[hybrid DFT (HSE06)] Sn2HfSiO6 in R3, -3% biaxial strain in the (0001) plane, other dimensions held: calculated band gap = 2.32 eV